{"compound": "wurtzite AlN", "space_group": "P63mc, No. 186", "system": "substitutional Ru on the Al site, charge -1, spin 1, about C3v symmetry, nucleus: N with 3 Al at 1.82 to 1.85 Å and 1 Ru at 2.12 Å, 2.12 Å from the atom with the most spin, mean of 3 alike", "method": "r²SCAN on HSE06 geometries", "remark": "the ground state is unsure; in a test radical the isotropic part was over 25% off the all-electron value", "isotropic ¹⁴N hyperfine coupling a [MHz]": 5.38, "axial ¹⁴N hyperfine coupling b (A∥ = a + 2b) [MHz]": -1.53}